DFT results

C on O's site with added H near the interface of amorphous SiO2 on β-Ga2O3(-201), 3.2 Å from interface 1 on the β-Ga₂O₃ side by TASK (remark: one site in one model; the passivant doesn't stay bonded at the defect; includes a wider rearrangement of the stack; an unsure charge correction; its depth differs with its charge; the same calculation in HSE06 missed its lab check) → charge transition level (CTL) +7/-1 with the β-Ga₂O₃ VBM set to zero 2.16 eV